interstitial fluorine at the (310)[001] Σ5 symmetric tilt grain boundary of fluorite CoSi<sub>2</sub>, one impurity atom per 0.89 nm² / r2SCAN meta-GGA (remark: not checked against measurements; the fracture surfaces are metastable; the host has moments that may be an artifact) / free-surface segregation energy from its most stable form, which pushes one Co off its site into an interstice, in bulk CoSi2 (negative if bound) (solute at its most stable site on either fracture surface) -3.75 eV